Calculated properties

r²SCAN+rVV10 gives orthorhombic Ru2P2S in Pnnm, No. 58 a magnetic moment of 0.0 μB per atom.